Calculated properties

| Formula | Case | Functional | Remark | Result |
|---|---|---|---|---|
| vacuum-separated Hf0.5Zr0.5O2 (100) slab containing 6 cation planes and constructed from the non-centrosymmetric orthorhombic structure (space group Pca2_1) | polar axis c, Hf and Zr in alternate planes, 1×2 cell, bare, doped with 2 N for O and 1 O vacancy per 51 Å² cell, dopants in the middle layers | r2SCAN+rVV10 | not checked against measurements; the doped film is only metastable | average bond-vector distortion on doping, cation layer 1 counted from the higher-vacuum-level face of the undoped film 0.31 Å; average bond-vector distortion on doping, cation layer 2 counted from the higher-vacuum-level face of the undoped film 0.40 Å; average bond-vector distortion on doping, cation layer 3 counted from the higher-vacuum-level face of the undoped film 0.40 Å; average bond-vector distortion on doping, cation layer 4 counted from the higher-vacuum-level face of the undoped film 0.10 Å; average bond-vector distortion on doping, cation layer 5 counted from the higher-vacuum-level face of the undoped film 0.03 Å; average bond-vector distortion on doping, cation layer 6 counted from the higher-vacuum-level face of the undoped film 0.01 Å |
| self-supporting (101)-cut sheet of tetragonal anatase (I41/amd) TiO2 made up of 6 layers of cations | 2×1 cell, bare, doped with 2 N for O and 1 O vacancy per 39 Å² cell, dopants in the middle layers | r2SCAN+rVV10 | not checked against measurements | average bond-vector distortion on doping, cation layer 1 from the surface, two-face average 0.01 Å; average bond-vector distortion on doping, cation layer 2 from the surface, two-face average 0.05 Å; average bond-vector distortion on doping, cation layer 3 from the surface, two-face average 0.30 Å |